{"formula": "orthorhombic Al8AcSr3", "sg": "Pmma, #51", "xc": "r2SCAN meta-GGA", "remark": "the magnetic order is undecided", "magnetic moment [μB per atom]": 0.07}